monoclinic hafnia, vacancy–F complex (Va_{O}–F_{O}), charge 0, spin 1/2, on the O site with 4 Hf at a mean 2.20 Å and the O site with 3 Hf at a mean 2.08 Å, about C1 symmetry, nucleus: Hf with 7 O at 2.04 to 2.27 Å, 3.57 Å from the atom with the most spin
functional: PBEsol on HSE06 geometries
site spin magnetisation (Voronoi-cell integration): 0.011 electrons

diamond cubic Si (space group Fd-3m), interstitial Rh, charge 0, spin 1/2, about C2v symmetry, nucleus: Si with 4 Si at 2.36 Å, 6.05 Å from the atom with the most spin, mean of 4 alike
functional: r²SCAN on HSE06 geometries
remark: sensitive to the k-mesh
site spin magnetisation (Voronoi-cell integration): 0.006 electrons

beta-silicon nitride, C atom occupying a N lattice site (C_{N}), charge 0, spin 1/2, on the N site with 3 Si at a mean 1.73 Å, about C3h symmetry, nucleus: Si with 3 N at 1.73 to 1.74 Å and 1 C at 1.81 Å, 1.81 Å from the atom with the most spin, mean of 3 alike
functional: PBEsol on HSE06 geometries
site spin magnetisation (Voronoi-cell integration): 0.020 electrons

alpha-quartz silica (space group P3221), F interstitial (F_{i}), charge 0, spin 1/2, about C1 symmetry, nucleus: F with 1 Si at 1.62 Å, part of the defect, 3.64 Å from the atom with the most spin
functional: r²SCAN on HSE06 geometries
site spin magnetisation (Voronoi-cell integration): 0.007 electrons

4H-silicon carbide, H–Al complex (H_{i}–Al_{Si}), 4H polytype, charge -1, spin 1/2, on the quasi-cubic site of Si, about Cs symmetry, nucleus: Si with 4 C at 1.88 to 1.89 Å, 3.98 Å from the atom with the most spin
functional: DD-PBE0 on HSE06 geometries
remark: this charge is never the stable one
site spin magnetisation (Voronoi-cell integration): 0.016 electrons

disilicon dinitride oxide (space group Cmc21), vacancy–B complex (Va_{N}–B_{Si}), charge -1, spin 1/2, about C1 symmetry, nucleus: Si with 1 O at 1.68 Å, 2 N at 1.81 to 1.83 Å and 1 Si at 2.48 Å, 2.92 Å from the atom with the most spin
functional: r²SCAN on HSE06 geometries
remark: this charge is never the stable one
site spin magnetisation (Voronoi-cell integration): 0.233 electrons

zinc-blende Si0.5Ge0.5, interstitial Si (Si_{i}), an ordered alloy, charge +1, spin 1/2, about C1 symmetry, nucleus: Ge with 5 Si at 2.39 to 2.76 Å and 2 Ge at 2.49 to 2.77 Å, part of the defect, 2.39 Å from the atom with the most spin
functional: r²SCAN on HSE06 geometries
remark: this charge is never the stable one; sensitive to the k-mesh
site spin magnetisation (Voronoi-cell integration): 0.055 electrons

IGZO (space group P2/m), F–Al complex (F_{i}–Al_{Ga}), Ga and Zn ordered in rows, charge +2, spin 3/2, about C1 symmetry, nucleus: In with 6 O at 2.13 to 2.27 Å, 3.31 Å from the atom with the most spin
functional: DD-PBE0 on HSE06 geometries
site spin magnetisation (Voronoi-cell integration): -0.002 electrons